{"compound": "AsF5", "space_group": "P63/mmc, #194", "method": "rev-vdW-DF2", "conduction-band effective mass [m_e]": 0.86}
{"compound": "AuAlSe2", "space_group": "Pmn21", "system": "+2.4% uniaxial strain along [100]", "method": "LDA", "conduction-band effective mass [m_e]": 0.29}
{"compound": "NiZrO3", "space_group": "R3c", "method": "mBJ", "conduction-band effective mass [m_e]": 2.33}
{"compound": "Rb2S3", "space_group": "Cmc21", "system": "-1% biaxial strain in the (100) plane", "method": "GLLB-SC", "conduction-band effective mass [m_e]": 0.73}
{"compound": "Tl2CdSnTe4", "space_group": "I-42m, #121", "method": "PBE", "conduction-band effective mass [m_e]": 0.18}
{"compound": "HfZrO4", "space_group": "I41/a, #88", "system": "+1.5% [001] uniaxial strain, lateral dimensions fixed", "method": "r2SCAN", "conduction-band effective mass [m_e]": 0.94}
{"compound": "SnO2", "space_group": "Fddd, #70", "method": "PBEsol", "conduction-band effective mass [m_e]": 0.37, "measured": "SnO2 (P42/mnm): electron mass = 0.3 m_e (density-of-states)"}
{"compound": "AlBP2", "space_group": "P3m1, #156", "method": "LDA", "conduction-band effective mass [m_e]": 0.42}
{"compound": "Mg4CdS5", "space_group": "R3m, #160", "system": "in the Mg4CdSe5 lattice", "method": "r2SCAN", "conduction-band effective mass [m_e]": 0.26}
{"compound": "CuGaSiO4", "space_group": "Cc, #9", "system": "-1.5% isotropic strain within the (001) plane", "method": "PBE", "conduction-band effective mass [m_e]": 1.41}
{"compound": "CdHgI4", "space_group": "P-4m2, #115", "method": "PBE+D3(BJ)", "conduction-band effective mass [m_e]": 0.23}
{"compound": "MgCd3S2Se2", "space_group": "Amm2, #38", "method": "PBEsol", "conduction-band effective mass [m_e]": 0.12}
{"compound": "Ca2BiTaO6", "space_group": "Pmm2, #25", "method": "r2SCAN", "conduction-band effective mass [m_e]": 2.22}
{"compound": "HfSi3C4", "space_group": "P3m1", "method": "GFN1-xTB (tight binding)", "conduction-band effective mass [m_e]": 3.69}
{"compound": "BaCaTi2O6", "space_group": "P4/mmm, #123", "system": "under +2.25% shear between [110] and [001]", "method": "rev-vdW-DF2", "conduction-band effective mass [m_e]": 0.55}
{"compound": "La2CrAlO6", "space_group": "R-3, #148", "method": "PBEsol", "conduction-band effective mass [m_e]": 1.74}
{"compound": "LiSrAlF6", "space_group": "P-31c", "system": "on the lattice of LiCaAlF6", "method": "PBE", "conduction-band effective mass [m_e]": 0.56}
{"compound": "Ga5AlSb6", "space_group": "P3m1, #156", "method": "r²SCAN+rVV10", "conduction-band effective mass [m_e]": 0.03}
{"compound": "GeSi3O8", "space_group": "P3", "system": "-2% biaxial strain in the (11-20) plane", "method": "PBEsol", "conduction-band effective mass [m_e]": 0.62}
{"compound": "tungstenite (WS2)", "space_group": "P63/mmc, #194", "method": "r²SCAN+rVV10", "conduction-band effective mass [m_e]": 0.54}
{"compound": "CdMg4SSe4", "space_group": "Imm2, #44", "method": "PBEsol+U", "conduction-band effective mass [m_e]": 0.18}
{"compound": "InGaAl2O6", "space_group": "Cm, #8", "method": "PBE", "conduction-band effective mass [m_e]": 0.30}
{"compound": "HfTi3O8", "space_group": "Cmmm", "method": "PBE", "remark": "doubtful", "conduction-band effective mass [m_e]": 1.07}
{"compound": "Ga2SeS", "space_group": "P-6m2, #187", "system": "+2% [1-100] uniaxial strain, lateral dimensions fixed", "method": "optB88-vdW", "conduction-band effective mass [m_e]": 0.14}